First-principles data

A substitutional chromium impurity at the magnesium site in Cu2MgGeTe4 (I-42m) was studied in r2SCAN+rVV10 with HSE06 band edges (remark: further charges may be stable), where its acceptor ionization energy (0/−1) equals 0.71 eV and its transition level ε(0/−1) measured down from the CBM equals 0.17 eV.
A substitutional oxygen impurity at the nitrogen site in PbC12N4H10Br2 (P-1) (Wyckoff position 2i (0.49, 0.56, 0.47)) was studied in HSE (remark: further charges may be stable), where its transition level ε(+1/0) measured from the VBM equals 0.93 eV and its donor ionization energy (+1/0) equals 1.56 eV.
Te on Sb's site in KSb (P21/c) (site 4e at 0.32 0.6 0.29) was studied in HSE, where its transition level ε(+1/0) measured from the VBM equals 0.69 eV, its donor ionization energy (+1/0) equals 0.54 eV, its acceptor ionization energy (0/−1) equals 0.96 eV and its transition level ε(0/−1) measured down from the CBM equals 0.27 eV.
Ti vacancy in Ba3SrTi4O12 (I4mm) was studied in HSE (remark: By its imaginary polar vibration the perfect crystal would distort at 0 K, and these numbers are for the undistorted form), where its transition level ε(+2/+1) measured from the VBM equals 0.45 eV, its transition level ε(+2/+1) measured down from the CBM equals 3.03 eV, its transition level ε(+1/0) measured from the VBM equals 1.01 eV, its donor ionization energy (+1/0) equals 2.46 eV, its transition level ε(0/−4) measured from the VBM equals 1.04 eV and its transition level ε(0/−4) measured down from the CBM equals 2.44 eV.
A substitutional phosphorus impurity at the sulfur site in BiS2 (bismuth disulfide) (C2/m) (Wyckoff position 4i (0.42, 0, 0.47)) was studied in r2SCAN+rVV10 with HSE06 band edges (remark: further charges may be stable), where its transition level ε(+3/+1) measured from the VBM equals 0.52 eV, its transition level ε(+3/+1) measured down from the CBM equals 1.17 eV, its transition level ε(+1/−1) measured from the VBM equals 0.55 eV and its transition level ε(+1/−1) measured down from the CBM equals 1.14 eV.
A substitutional fluorine impurity at the sulfur site in CaCu2S2 (P-3m1) was studied in HSE, where its transition level ε(+1/−1) measured from the VBM equals 1.74 eV and its transition level ε(+1/−1) measured down from the CBM equals 0.68 eV.
Within HSE, interstitial phosphorus in ordered GaAs0.75P0.25 (P-43m) is found to have a transition level ε(+1/0) measured from the VBM of 0.76 eV, a donor ionization energy (+1/0) of 0.91 eV, an acceptor ionization energy (0/−1) of 0.88 eV and a transition level ε(0/−1) measured down from the CBM of 0.79 eV.
Within HSE, a substitutional fluorine impurity at the tellurium site in ordered Mg0.75Zn0.25Te (P-43m) is found to have a transition level ε(+1/−1) measured from the VBM of 2.09 eV and a transition level ε(+1/−1) measured down from the CBM of 0.73 eV.
Within r2SCAN with HSE06 band edges, a vacancy on the oxygen sublattice in Sr3WO6 (tristrontium tungstate) (P21/c) (4e Wyckoff site, (x, y, z) = (0.39, 0.05, 0.28)) (remark: further charges may be stable; From another starting structure this defect rearranged the whole cell, so a lower form exists, its energies are upper limits, and its levels may be wrong) is found to have a transition level ε(+2/+1) measured from the VBM of 3.50 eV, a transition level ε(+2/+1) measured down from the CBM of 1.03 eV, a transition level ε(+1/0) measured from the VBM of 4.11 eV and a donor ionization energy (+1/0) of 0.42 eV.
Ba on Hf's site next to Ti on Hf's site in monoclinic HfO2 (P21/c) was studied in r²SCAN, where its transition level ε(−2/−3) measured from the VBM equals 4.02 eV.
A substitutional lithium impurity at the strontium site in Sr2InNbO6 (P21/c) was studied in r2SCAN with HSE06 band edges, where its transition level ε(+1/0) measured from the VBM equals 0.87 eV, its donor ionization energy (+1/0) equals 4.40 eV, its acceptor ionization energy (0/−1) equals 0.90 eV and its transition level ε(0/−1) measured down from the CBM equals 4.38 eV.
Tellurium on the aluminum site in defect chalcopyrite CdAl2Te4 (2b (0, 0, 0.5)) was studied in HSE (remark: further charges may be stable), where its transition level ε(+1/0) measured from the VBM equals 0.97 eV, its donor ionization energy (+1/0) equals 1.61 eV, its acceptor ionization energy (0/−1) equals 1.37 eV, its transition level ε(0/−1) measured down from the CBM equals 1.20 eV, its transition level ε(−1/−3) measured from the VBM equals 2.20 eV and its transition level ε(−1/−3) measured down from the CBM equals 0.37 eV.